Calculated properties

At the r²SCAN level, orthorhombic IrAlMgS4 (Imma, orthorhombic) (temperature: 300) shows a c-axis phonon thermal conductivity κph at room temperature (Boltzmann transport equation, r²SCAN meta-GGA) of 16.20 W/(m K).